Simulation summary

r2SCAN's bands fitted to HSE06's (with spin-orbit coupling) run on AgMg2GaS4 (I-42m, no. 121) finished: input bandgap (HSE06+SOC) = 3.30 eV
rev-vdW-DF2 run on Ca2Ga2Br (P63/mmc, no. 194) finished: magnetic moment = 0.00 μB per atom
r2SCAN+rVV10, with independent particles run on Y3Ni3Sb4 (I-43d, no. 220) finished: Im(ñ) of the film at 365 nm = 2.58, film refractive index at 365 nm = 3.12
r2SCAN run on W3Mn20C6 (R-3m, no. 166) finished: ρ = 9.15 g/cm³, ΔE vs. competing phases = 167 meV/atom, crystal binding energy relative to isolated atoms = 4.54 eV/atom, density of states at the Fermi level = 0.61 per eV per atom